DFT results

Calculations on Y<sub>5</sub>Zr [Amm2] with r²SCAN yield an interstitial electron count per f.u. of 0.29.
Calculations on Rb<sub>3</sub>Fe<sub>2</sub>Se<sub>4</sub> [Pnma] with r2SCAN+rVV10 shifted to the HSE06 gap yield a computed energy difference ΔE (absorption onset minus band gap) of 0.12 eV, a lowest photon energy with direct absorption coefficient α<sub>dir</sub> ≥ 10 μm⁻¹ of 2.67 eV, an optical absorption coefficient for vertical transitions at a wavelength of 589 nm of 0.00 per μm and a photovoltaic efficiency limit of a 0.5 μm film from direct optical transitions of 11.7 %.
Calculations on Pd<sub>9</sub>PtGa<sub>2</sub> [P4/mmm] with r²SCAN yield an unscreened Drude plasma energy of 3.68 eV, a smallest principal Drude plasma energy ħω_p of 3.16 eV, a negative of the ratio of the real to the imaginary part of the permittivity at 633 nm of 0.63, an opaque-surface solar absorptance α<sub>sol</sub> of 31 %, a daylight transmittance of a 10 nm film of 23 % and a spectral width of the indefinite-permittivity range of 0.00 eV.
Calculations on Nb<sub>4</sub>RhPt<sub>3</sub> [P4/mmm] with r²SCAN yield a distance between the nearest niobium and rhodium atoms of 2.78 Å, a shortest Nb–Nb bond length of 2.81 Å and a shortest Pt–Pt bond length of 2.81 Å.
Calculations on LaCuTeSe [P21/c] with HSE06 yield a computed E<sub>g</sub>^dir of 1.02 eV, a computed energy gap including spin-orbit interaction of 0.81 eV and a computed lowest direct energy gap with spin–orbit effects of 0.81 eV.
Calculations on CrTi3Se6 [R-3] with r²SCAN yield a ΔE<sub>f</sub> of -1.23 eV/atom.
With r²SCAN, we obtain for Zr<sub>3</sub>AuAl<sub>3</sub>Si<sub>2</sub> [P-62m] a 4d-projected electron count per Zr site in the occupied bands of 3.3, a centroid of the occupied Zr 4d PDOS (E<sub>F</sub> = 0) of -2.34 eV, a 5d-projected electron count per Au site in the occupied bands of 9.5, a centroid of the occupied Au 5d PDOS (E<sub>F</sub> = 0) of -6.57 eV, a 3p-projected electron count per Al site in the occupied bands of 2.3 and a centroid of the occupied Al 3p PDOS (E<sub>F</sub> = 0) of -4.04 eV.
Calculations on SrAu<sub>4</sub>Zn<sub>6</sub> [P-6m2] with r²SCAN (remark: metallic, and in good metals electrons carry most of the heat) yield a bulk modulus divided by modulus of rigidity of 5.18, a speed of longitudinal sound waves of 3.36 km s⁻¹, a transverse sound velocity of 1.32 km s⁻¹, an average speed of sound of 1.49 km s⁻¹, a Debye temperature θ<sub>D</sub> of 169 K and an amorphous limit of the lattice thermal conductivity of 0.48 W/m-K.
With r2SCAN shifted to the HSE06 gap + SOC, we obtain for ScIn<sub>2</sub>NpO<sub>8</sub> [Cmmm] a computed energy difference ΔE (absorption onset minus band gap) of 0.14 eV, a lowest photon energy with direct absorption coefficient α<sub>dir</sub> ≥ 10 μm⁻¹ of 3.50 eV, an optical absorption coefficient for vertical transitions at a wavelength of 589 nm of 0.00 per μm and a photovoltaic efficiency limit of a 0.5 μm film from direct optical transitions of 16.5 %.
With r²SCAN, we obtain for Au<sub>7</sub>Zn<sub>2</sub>Al<sub>2</sub> [Imm2] a density of states at the Fermi energy including spin-orbit interaction of 0.24 per eV per atom.
Calculations on C<sub>4</sub>H<sub>10</sub>Cl<sub>2</sub>NOP [P2<sub>1</sub>/c] with r2SCAN+rVV10 yield a ΔE<sub>f</sub> of -0.47 eV/atom.
With r2SCAN+rVV10, we obtain for La<sub>4</sub>GeSbS<sub>2</sub> [P2/m] an absorptive part ε<sub>2</sub> of the interband dielectric function averaged from 800 to 2500 nm of 5.6.
With r²SCAN, we obtain for YAu<sub>2</sub>In<sub>2</sub> [Pmmn] an incompressibility of 81 GPa.
Calculations on Ag<sub>6</sub>Au<sub>5</sub>Zn [Immm] with r²SCAN yield a 4d-projected electron count per Ag site in the occupied bands of 9.9, a centroid of the occupied Ag 4d PDOS (E<sub>F</sub> = 0) of -4.77 eV, a 5d-projected electron count per Au site in the occupied bands of 9.8, a centroid of the occupied Au 5d PDOS (E<sub>F</sub> = 0) of -4.41 eV, a 3d-projected electron count per Zn site in the occupied bands of 10 and a centroid of the occupied Zn 3d PDOS (E<sub>F</sub> = 0) of -7.70 eV.
Calculations on AuCu3-type ScPd<sub>3</sub> with r²SCAN yield an incompressibility of 159 GPa.
With r2SCAN+U, we obtain for BaEr2CoO5 [Pnma] a ΔE<sub>f</sub> of -3.21 eV/atom.